Calculated properties

Crystal & Case & Functional & Remark & Result \\
\hline
otherwise H-terminated Si(001)-(2×1) & reaction P(SiH3)3(g) → P(SiH3)2* + SiH3* (dissociative adsorption) at the two atoms of one dimer (bare Si and bare Si), 2.36 nm² cell & r²SCAN+rVV10 & this method missed its lab check on barriers & ΔE‡ (from the adsorbed state) 0.25 eV; transition-state energy relative to the separated reactants -1.15 eV; backward reaction barrier 1.50 eV \\
SiO₂(101) (α-cristobalite) with a surface hydroxyl density of 4.9 nm⁻² in the form of single silanols & etch step (*NH)3SiF + HF(g) + H2O(g) → (*NH)2SiF2 + *NH2 + H2O(g) (HF breaking the Si-N back bond, with H2O as the proton's relay; NH in place of three of the site's O neighbours), 1.63 nm² cell & RPBE//r²SCAN+rVV10 & r2SCAN+rVV10 missed its lab check on barriers; a lower path may exist & barrier height measured from the adsorbed state 1.39 eV; transition-state energy relative to the separated reactants 0.69 eV; energy barrier of the back reaction from an intermediate 1.09 eV \\